{"formula": "Au4Rh", "sg": "I4/m", "xc": "HSE06", "theoretical E_g [eV]": 0.00}
{"formula": "KNaRbSb(110) slab", "sg": "F-43m", "case": "film thickness 11.5 Å", "xc": "r²SCAN", "CBM depth below vacuum [eV]": 1.90}
{"formula": "MgN2V(11-20) slab", "sg": "R-3m", "case": "film thickness 7.2 Å", "xc": "PBEsol", "surface energy σ [J/m2]": 2.11}
{"formula": "Hf2Zr3N5", "sg": "I4/mmm", "case": "(110) surface, 9.1 Å film", "xc": "HISS", "DOS near E_F (about ±0.2 eV) [states/eV per atom]": 0.311}
{"formula": "CN2Zr3", "sg": "P-6m2", "case": "P-on-N substitution (site 1 of 2), 1/12 substitution", "xc": "HSE06", "remark": "doubtful: the average over energy may be far from the value at the Fermi level itself, and can even change the other way", "DOS near E_F (about ±0.4 eV) [states/eV per atom]": 0.217}
{"formula": "GeO4Rh", "sg": "Cmmm", "xc": "WC", "remark": "doubtful: it includes the strain energy of another functional's geometry", "formation energy from the elements [eV atom⁻¹]": -1.19}
{"formula": "H2ILa", "sg": "P-3m1", "xc": "HSE06+D3", "unit-cell parameter a [angstrom]": 4.087, "length of lattice vector c [angstrom]": 11.51}
{"formula": "Ca4In3Mg", "sg": "R-3m", "case": "Ge-on-In substitution (14-fold site), 1/12 substitution", "xc": "HSE06", "substitution energy [eV]": 0.00}